{"formula": "5-layer stack of WSe2 in AbA BcB CaC AcA CaC stacking", "case": "site order: bottom to top, uppercase = anion", "xc": "rev-vdW-DF2 with spin-orbit coupling", "remark": "not checked against measurements", "electrostatic potential offset of layer 2 relative to layer 1 (averaged over each layer's atoms, layers labelled from the bottom) [mV]": -42.3, "electrostatic potential offset of layer 3 relative to layer 2 (averaged over each layer's atoms, layers labelled from the bottom) [mV]": -52.3, "electrostatic potential offset of layer 4 relative to layer 3 (averaged over each layer's atoms, layers labelled from the bottom) [mV]": -1.5, "electrostatic potential offset of layer 5 relative to layer 4 (averaged over each layer's atoms, layers labelled from the bottom) [mV]": -9.3}
{"formula": "a 5-layer stack of MoS2 in AbA BcB AbA CaC AcA stacking", "case": "sites lettered from the bottom, anions in capitals", "xc": "r²SCAN+rVV10", "remark": "not checked against measurements", "electrostatic potential offset of layer 2 relative to layer 1 (averaged over each layer's atoms, layers labelled from the bottom) [mV]": -45.9, "number of electrons transferred per unit area from layer 1 to layer 2 above it [×10¹² cm⁻²]": 1.70, "electrostatic potential offset of layer 3 relative to layer 2 (averaged over each layer's atoms, layers labelled from the bottom) [mV]": 55.6, "number of electrons transferred per unit area from layer 2 to layer 3 above it [×10¹² cm⁻²]": -1.79, "electrostatic potential offset of layer 4 relative to layer 3 (averaged over each layer's atoms, layers labelled from the bottom) [mV]": 55.2, "number of electrons transferred per unit area from layer 3 to layer 4 above it [×10¹² cm⁻²]": -1.77}
{"formula": "a 4-layer stack of WS2 in AbA CaC AcA CaC stacking", "case": "sites lettered from the bottom, anions in capitals", "xc": "rev-vdW-DF2", "remark": "not checked against measurements", "electrostatic potential offset of layer 2 relative to layer 1 (averaged over each layer's atoms, layers labelled from the bottom) [mV]": 68.2, "electrostatic potential offset of layer 3 relative to layer 2 (averaged over each layer's atoms, layers labelled from the bottom) [mV]": -0.1, "electrostatic potential offset of layer 4 relative to layer 3 (averaged over each layer's atoms, layers labelled from the bottom) [mV]": -8.1}
{"formula": "6-layer stack of BN in Ab Bc Ca Ab Bc Ca stacking", "case": "site order: bottom to top, uppercase = anion", "xc": "rev-vdW-DF2 with spin-orbit coupling", "remark": "not checked against measurements", "electrostatic potential offset of layer 2 relative to layer 1 (averaged over each layer's atoms, layers labelled from the bottom) [mV]": 163.0, "electrostatic potential offset of layer 3 relative to layer 2 (averaged over each layer's atoms, layers labelled from the bottom) [mV]": 143.3, "electrostatic potential offset of layer 4 relative to layer 3 (averaged over each layer's atoms, layers labelled from the bottom) [mV]": 141.8, "electrostatic potential offset of layer 5 relative to layer 4 (averaged over each layer's atoms, layers labelled from the bottom) [mV]": 140.0, "electrostatic potential offset of layer 6 relative to layer 5 (averaged over each layer's atoms, layers labelled from the bottom) [mV]": 107.9}